First-principles data

A surface Ga atom (bonded to 4 O, and to F of the adsorbate; 1.8 Å below the adsorbate-free surface's top heavy atom) beside reacted NF3 (split into FNO (with O from the slab, with no bond to the surface), F (on Ga and Zn) and F (on Ga)) on OH-terminated amorphous InGaZnO₄ (6.9 OH nm⁻²) (adsorbed at an areal density of 0.86/nm²) was studied in r2SCAN+rVV10 (remark: one small patch, and a learned potential made the glass; the surface is metastable, as it has a lower form; other products may be lower), where its minimum bond distance r_min(Ga–O) equals 1.90 Å, its longest Ga-O bond distance equals 1.94 Å and its d(Ga–F_ads) equals 1.97 Å.